Simulation summary

formula  space group  method  ρ(300 K) for 8 nm × 8 nm wire [μΩ cm]
monoclinic ZnCoLa3  C2/m  DFT-PBEsol  142.6
orthorhombic Sc2YO4  Cmcm  DFT-PBEsol  33.1
hexagonal Ru2B3  P63/mmc  DFT-PBEsol  13.3
CaY  R-3m  DFT-PBEsol  95.7
tetragonal Ta5SeS  I4mm  DFT-PBEsol  40.8
rhombohedral Al2Zr5C3  R-3m  DFT-PBEsol  27.9
rhombohedral NbZrC2  R-3m  DFT-PBEsol  31.9
H-phase AlTi2C  -  DFT-PBEsol  16.8